Within DFT (PBEsol), a (100)-oriented film of Fe4 Ge2 Lu1 (~10 Å thick, outermost Ge replaced by Sn) is found to have a work function of 4.43 eV.
The (0001) surface of Ru (R-3m) (4.3 Å film) was studied in PBEsol+DMFT, where its largest lasting moment of a d shell in the paramagnet equals 0.180 μB, its largest instantaneous moment of a d shell equals 1.632 μB and its mass enhancement of the quasiparticles equals 1.260.
A neutral Sn vacancy defect (4-fold site) in Sn2Se3 (tin sesquiselenide) (Cc) (periodic cell with 30 atoms) was studied in r2SCAN meta-GGA, where its mean outward shift of the defect site's first shell of neighbours equals -0.377 Å and its largest shift of a host atom equals 1.464 Å.
Pd1 Ta1 Zn2 (P4/mmm) was studied in DFT (PBEsol), where its density of states within about 0.4 eV of the Fermi level equals 0.431 states/eV per atom.
The (100) surface of BaMg2AgSi (I4mm) (6.8 Å film) was studied in r2SCAN+SOC, where its work function equals 3.43 eV.
Within BEEF-vdW, Ag2 La3 Ni1 Sn3 (P-62m) is found to have an energy of formation of -0.55 eV per atom.
Within MACE-MPA-0 (machine-learned potential), Al5 In1 (P2/m) is found to have a volume of 18.0 Å³ per atom.
ZrGeO4 (zirconium germanate) (I4_1/amd) was studied in DFT (PBEsol), where its hole mass (harmonic mean over directions) equals 2.344 m_e, its shear modulus (Hill average) equals 84.41 GPa, its Young's modulus (Hill average) equals 222.7 GPa, its elastic constant C11 equals 354.7 GPa and its elastic constant C12 equals 79.62 GPa.
the (100) Au1 Hf2 Pt1 surface (P2_1/m) (10.2 Å thick film) was studied in DFT (PBEsol), where its calculated band gap equals 0.00 eV.
Ni1 Pd6 V1 (P4/mmm) was studied in HSE06 hybrid DFT, where its calculated band gap equals 0.00 eV.
A neutral Sc antisite on the Ni site in C1 Co2 Ni1 Sc1 (P4/mmm) (periodic cell with 30 atoms) was studied in DFT (PBEsol), where its mean outward shift of the defect site's first shell of neighbours equals 0.356 Å and its largest shift of a host atom equals 0.421 Å.
Within EAM (force field), Cu2 Ti3 W1 (P4/mmm) (remark: doubtful: it relaxed to a cell whose proportions differ from the given one's by over 8%) is found to have a bulk modulus of 141 GPa.
Within HSE06 hybrid DFT, As-site C (site 6 of 6) in Al2 As3 In1 (P1) (1/12 substitution) is found to have a calculated widest gap near the Fermi level of 1.530 eV and a calculated gap between filled and empty levels of 0.000 eV.
Ag1 Cu4 F8 (C2/m) was studied in BEEF-vdW (remark: doubtful: the average over energy may be far from the value at the Fermi level itself, and can even change the other way), where its density of states within about 0.4 eV of the Fermi level equals 0.374 states/eV per atom and its spin polarisation near the Fermi level equals -99.62 %.
Within GFN1-xTB (tight binding), Pt3 S2 Se3 Te1 (P3m1) is found to have a density of states within about 0.4 eV of the Fermi level of 0.311 states/eV per atom.
Sb-site Sn in double perovskite Ba2YSbO6 (1/4 substitution) was studied in r2SCAN meta-GGA (remark: doubtful), where its net spin moment of the cell equals 0.330 μB and its largest spin moment on one atom equals 0.030 μB.
The (010) surface of YMoN3 (P21/m) (7.3 Å film) was studied in r2SCAN meta-GGA, where its ionization potential equals 4.37 eV.
Within HSE06 hybrid DFT, CuAl2Se4 (I-42m) is found to have a density of states within about 0.4 eV of the Fermi level of 0.384 states/eV per atom.
Cu-site Ta in Au3 Cu1 (Pm-3m) (1/8 substitution) was studied in r2SCAN+SOC, where its density of states within about 0.4 eV of the Fermi level equals 0.415 states/eV per atom.
Within HISS, the (110) Mg3 Ni4 Ti1 surface (P4/mmm) (6.3 Å thick film) is found to have a work function of 4.10 eV.
The (11-20) surface of Ca3N2 (calcium nitride) (P-3m1) (9.6 Å thick film) was studied in DFT (PBEsol) (remark: doubtful: the cells may differ in a second way, such as a distortion that only some of them made, so their differences needn't come from the stated change), where its surface energy equals 1.01 J/m².
Within AM05, ordered PbSe0.25Te0.5S0.25 (Cmmm) (remark: doubtful: the gap is so narrow that the bands may be crossed or inverted) is found to have a calculated band gap of 0.02 eV.
Zn-site Sc in Zn2SiO4 (zinc silicate) (I-42d) (1/8 substitution) was studied in PET-OMAD-S (machine-learned potential), where its substitution energy equals -3.13 eV.
Zr3RuFe2 (P4/mmm) was studied in DFT (PBEsol), where its volume equals 15.8 Å³ per atom.
Within r2SCAN meta-GGA, the (100) Ga2 Ni2 Sr1 surface (I4/mmm) (12.4 Å thick film) is found to have a work function of 3.73 eV.
the (100) Ir1 Mg1 Zn2 surface (I4/mmm) (5.7 Å thick film) was studied in HSE06 hybrid DFT, where its calculated band gap equals 0.00 eV.
Within DFT (PBEsol), the (010) Cu1 Fe2 S3 surface (Pnma) (14.4 Å thick film) (remark: doubtful: this method may have relaxed the cell to another structure than the given one) is found to have a work function of 5.18 eV.
A neutral Cd-on-Sn antisite in Cd2SnSiO6 (R3) (40-atom cell, from the pure elements) was studied in SevenNet-0 (machine-learned potential), where its defect formation energy equals 4.43 eV.
The (110) surface of FeIr2Ni8 (C2/m) (10.3 Å film) was studied in r2SCAN meta-GGA, where its net moment equals 0.98 μB per atom.
Pt substituting for Rh in La2RhZn3 (Pmm2) (1 in 4) was studied in OFR2, where its density of states within about 0.4 eV of the Fermi level equals 0.758 states/eV per atom.
Within HISS+SOC, Ta4Pt4SiGe3 (Pm) is found to have a density of states within about 0.4 eV of the Fermi level of 0.347 states/eV per atom.
Al-site Tl (7-fold site) in Al5 Sr1 Zn2 (Immm) (1/20 substitution) was studied in DFT (PBEsol), where its substitution energy equals 0.54 eV.